H_i in amorphous InGaZnO₄ with a low mass density of 5.24 g/cm³ by r²SCAN (remark: a learned potential made the glass; not checked against measurements; the RPA puts such levels lower in energy; some of its traps are shallow in r2SCAN, and may ionise in a larger cell) => site-to-site standard deviation of the +1/-1 thermodynamic transition level 0.21 eV, standard deviation over sites of the transition level ε(+1/-1), including any exothermic hop at each charge 0.20 eV
gaseous InMe2(SiH3), name: dimethyl(silyl)indium by binary-encounter-Bethe (BEB) theory on Hartree-Fock orbitals with an ωB97M-V threshold (remark: not checked against measurements) => maximum total ionisation cross section by electron impact 14.7 Å², electron energy at the peak of the ionisation cross section 68 eV
atomic H adsorbed on the clean Cu₂O(111) surface, surface coverage 0.81 /nm² by ωB97M-V//r2SCAN+rVV10 (remark: not checked against measurements; distant slab atoms move, so it may depend on the cell's size; the surface is metastable, as it has a lower form) => energy of adsorption, negative when adsorption is favorable -2.02 eV, binding energy relative to ½ H₂ (negative = more stable than ½ H₂) 0.33 eV
α-cristobalite SiO₂(101) surface with 4.9 single silanol groups per nm², Al atom (in AlCl3HHfO2; bonded to 2 O, and to 2 O of the surface) of the adsorbed product of the step Al-O-H* + HfCl4 → Al-O-HfCl3* + HCl (earlier: AlMe3 monomer binds at O-H and loses Me as CH4, then H2O replaces the grafted group's Me with OH, releasing CH4 (twice)), at a coverage of 0.61/nm² by PBEsol ΔSCF on r2SCAN+rVV10 geometries (remark: its lab check passed, but had no case like this; its calibration, in a metal, may not carry over; the product may have lower forms) => Al 2p3/2 binding energy (referenced to the vacuum level of the adsorbate-free surface, calibrated to one measured line) 80.06 eV
a-Al₂O₃ slab with 7.2 surface OH per nm², reaction [C6H6N]* + Mo(CO)6 → [C6H6N]Mo(CO)5* + CO at a full inhibitor layer of aniline (bound by aniline + OH* → C6H6N* + H2O; 4.5 per nm²), 1.11 nm² supercell by r2SCAN+rVV10 (remark: not checked against measurements; from a constrained structure, not a true saddle; one patch of a glass that a learned potential made; the slab has a lower form) => TS energy relative to separated reactants 5.73 eV, ΔE‡ (from the adsorbed state) 6.08 eV
diamond cubic silicon (Fd-3m, #227), nitrogen–antimony complex (Nᵢ–Sb_Si), charge +1, spin 1/2, about Cs symmetry, nucleus: Si with 4 Si at 2.36 to 2.37 Å, 9.54 Å from the atom with the most spin by DD-PBE0 on HSE06 geometries (remark: sensitive to the k-mesh) => net unpaired spin inside the atomic Voronoi polyhedron 0.011 electrons
molybdenum phosphide (P-6m2, #187), cobalt diffusion via vacancies, substitutional on the P site, paired with V_P by RPBE on r2SCAN geometries => magnetic moment of Co in the lowest-energy state 1.05 Bohr magnetons
wurtzite BeO (P63mc), In on Be's site, charge -1, no free-carrier scattering, 1e20 defects/cm³, averaged over directions by HSE06 (partly with r2SCAN force constants) + T-matrix and Boltzmann transport (remark: the same calculation in r2SCAN missed its lab check on dopants that give free carriers; the defect's scattering is probably a little low; from a small supercell, whose images affect the defect strongly) => suppression of the phonon thermal conductivity at 300 K 72 %, excess thermal resistivity at 300 K 6.7 m K/kW
amorphous In-Zn mixed oxide with a molar In-to-Zn ratio of 1:1, O atom (bonded to 3 In and 1 Zn at 2.01 to 2.27 Å), defect-free, melt-quenched sample 1 by LAK on r2SCAN geometries (remark: such values missed their lab check; a learned potential made the glass) => oxygen-17 quadrupolar coupling C_Q 0.96 MHz
m-hafnia, nitrogen on the oxygen site (N_O), charge +2, spin 1/2, on the O site with 3 Hf at a mean 2.08 Å, about C1 symmetry, nucleus: O with 3 Hf at 2.06 to 2.15 Å, 2.6 Å from the atom with the most spin by HSE => ¹⁷O isotropic hyperfine coupling constant -6.00 MHz, electron–nuclear dipolar coupling constant T for ¹⁷O (A∥ = A_iso + 2T) -5.47 MHz, net unpaired spin inside the atomic Voronoi polyhedron 0.033 electrons, s contribution to the site's PAW-sphere spin magnetisation 0.001 electrons, p-projected spin magnetization within the atom's PAW sphere 0.026 electrons
reaction Mo(CH2CCH2)Cp(CO)2* → MoCp(CO)2* + CH2CCH2* on Mo(321) by rev-vdW-DF2 (remark: the barrier may be too low, as DFT didn't follow the whole path) => Mo-C bond length in the transition state (breaking bond) 3.68 Å, magnitude of the TS imaginary frequency with the slab atoms held fixed 142 1/cm, net adsorbate charge at the transition state from Bader analysis -3.56 e, ZPE correction to the forward barrier -0.10 eV
diamond-cubic Ge (Fd-3m), Sb on Ge's site, with the pure elements as reservoirs by HSE (remark: an unsure finite-size correction; not checked against measurements) => formation energy with the Fermi level at midgap 0.66 eV, stable charge state q at midgap EF 1 e, formation energy E_f of the defect with charge +1 for a Fermi level at the top of the valence band 0.28 eV
gaseous ZnCl2(thf), name: dichloro(tetrahydrofuran)zinc by ωB97M-V//ωB97X-D3(BJ) => Cl 3p character of the vertically ionized orbital 95 %, hole-orbital RMS radius (vertical ionisation) 2.4 Å
O vacancy in the vicinity of the a-In₂O₃/a-HfO₂ interface, at a depth of 1.0 Å in amorphous HfO₂ from interface 1 by TASK (remark: one site in one model; one charge is only metastable; the same calculation in HSE06 missed its lab check) => ε(+1/0) − E_VBM, a-In₂O₃ 2.04 eV
the gas-phase dissociative electron attachment e⁻ + MoO2(Me-amd)2 → MoO2(Me-amd)⁻ + Me-amd, Me-amd: N,N'-dimethylacetamidinato by ωB97M-V//ωB97X-D3(BJ) (remark: not checked against measurements) => Eth (thermochemical, 0 K) 1.64 eV
gaseous IrO2F, name: fluorodioxoiridium by binary-encounter-Bethe (BEB) theory on Hartree-Fock orbitals with an ωB97M-V threshold (remark: not checked against measurements; its ionization threshold is unsure; Hartree-Fock's electronic state may differ from DFT's) => σ_ion (total, electron impact, 12 eV) 0.0632 Å², σ_ion (total, electron impact, 15 eV) 0.396 Å², σ_ion (total, electron impact, 20 eV) 1.48 Å², σ_ion (total, electron impact, 30 eV) 3.89 Å², σ_ion (total, electron impact, 50 eV) 6.33 Å², σ_ion (total, electron impact, 70 eV) 7.26 Å²